DFT results

Crystal  Theory  Remark  Result
Pt grown pseudomorphically on clean WC(0001) with W termination  r2SCAN+rVV10  this method missed its lab check on wetting  ΔE per atom for adding monolayer 1 from unstrained bulk metal (< 0 for wetting) -1.08 eV; energy per atom to add ML 2, referenced to strain-free bulk metal -0.11 eV; energy per atom to add ML 3, referenced to strain-free bulk metal 0.32 eV; change in surface free energy from the first ML at 0 K, with the metal chemical potential set to the bulk metal -2.36 J m⁻²; cohesive energy per atom of the first monolayer on the substrate, including film–substrate bonding, vs. free atoms (positive = bound) 7.19 eV
Re lattice-matched in-plane to an Pd(100) substrate  RPBE  the same calculation in r2SCAN+rVV10 missed its lab check on wetting; the program warned about an electronic state; the slab's magnetism may be an artefact  ΔE per atom for adding monolayer 1 from unstrained bulk metal (< 0 for wetting) 1.41 eV; energy per atom to add ML 2, referenced to strain-free bulk metal -0.32 eV; energy per atom to add ML 3, referenced to strain-free bulk metal 0.10 eV; change in surface free energy from the first ML at 0 K, with the metal chemical potential set to the bulk metal 2.86 J m⁻²; cohesive energy per atom of the first monolayer on the substrate, including film–substrate bonding, vs. free atoms (positive = bound) 5.63 eV; overlayer-to-subsurface energy difference per atom, E_sub − E_surf, for the first ML capped by one substrate layer -1.35 eV